{"formula": "HgZnZr2Sc8", "sg": "I4/mmm", "case": "+2% uniaxial strain along [110], other dimensions held", "xc": "r²SCAN", "calculated band gap [eV]": 0.0}
{"formula": "GaSrN", "sg": "P4/nmm", "case": "-1% uniaxial strain along [100]", "xc": "HSE", "volume [Å³ per atom]": 19}
{"formula": "Ga2B4As3N3", "sg": "P3m1", "xc": "r²SCAN", "formation energy [eV per atom]": -0.2}
{"formula": "CuFeN", "sg": "P4/nmm", "xc": "PBEsol+SOC", "density of states within about 0.2 eV of the Fermi level [states/eV per atom]": 0.801, "largest spin moment on one atom [μB]": 1.802, "largest orbital moment on one atom, in size [μB]": 0.002}